Computed values

[RPBE on r2SCAN geometries] ditantalum nitride [P-31m], Cr dopant on a Ta site: local magnetic moment on Cr = 1.98 μB